Computed values

rutile-type RuO₂, ε_[001] = -1%, uniaxial / PBEsol / density of states within about 0.2 eV of the Fermi level: 0.579 states/eV per atom / energy relative to the unstrained cell: 1.351 meV/atom / uniaxial stress, positive in tension: -4.033 GPa
ordered Mg₀.₅Zn₀.₅O in P4mm, ε_[001] = -1.5%, uniaxial / PBEsol / lowest optical phonon at the zone centre (negative if imaginary): 98.92 cm⁻¹ / mean electronic relative permittivity: 4.182 / long-wavelength refractive index (mean over directions): 2.045 / birefringence (extraordinary less ordinary index): -0.042
SnSeTe, 2D slab / PBE (remark: doubtful) / work function: 5.1 eV
NbMoSn2S8 in Pmm2, +1.5% biaxial strain in the (010) plane / LDA (remark: doubtful: it includes the strain energy of another functional's geometry) / energy relative to the unstrained cell: 5.245 meV/atom